First-principles data

Within r²SCAN, cubic Rh$_3$Ta$_4$B$_3$ (Pm$\bar{3}$m) is found to have a density of 12.83 g/cm³, an energy above competing phases of 532 meV/atom, a cohesive energy of 6.93 eV/atom and a states at Fermi level of 0.52 per eV per atom.
triclinic FeNa$_2$TeO$_6$ (P$\bar{1}$) was studied in GGA-PBE, where its density equals 4.79 g/cm³, its energy above competing phases equals 102 meV/atom and its cohesive energy equals 4.06 eV/atom.
Within r²SCAN, EuIr5 (P6/mmm) is found to have a density of 17.65 g/cm³, an energy above competing phases of 131 meV/atom, a cohesive energy of 6.46 eV/atom and a states at Fermi level of 1.34 per eV per atom.
orthorhombic AuGd$_2$ (Pnma) was studied in r²SCAN, where its density equals 10.46 g/cm³, its energy above competing phases equals -26 meV/atom, its cohesive energy equals 4.44 eV/atom and its states at Fermi level equals 0.74 per eV per atom.
NiCuBe2 (Fm-3m) was studied in r²SCAN, where its density equals 6.38 g/cm³, its energy above competing phases equals 25 meV/atom, its cohesive energy equals 4.30 eV/atom and its states at Fermi level equals 0.36 per eV per atom.
Experimentally, KSbF6 (Ia-3) has a density of 3.457 g/cm³ (cubic). KSbF6 (Ia-3) was studied in r²SCAN, where its density equals 3.49 g/cm³, its energy above competing phases equals -244 meV/atom and its cohesive energy equals 3.86 eV/atom.
Within r²SCAN, cubic Sn$_3$Rh$_8$Na$_4$ (Pm$\bar{3}$m) (spin polarization neglected) is found to have a density of 8.14 g/cm³, a cohesive energy of 3.84 eV/atom and a states at Fermi level of 0.498 per eV per atom.
trigonal Bi$_2$Sn$_7$Pt$_3$ (P3m1) was studied in r²SCAN, where its density equals 10.05 g/cm³, its energy above competing phases equals 49 meV/atom, its cohesive energy equals 3.98 eV/atom and its states at Fermi level equals 0.46 per eV per atom.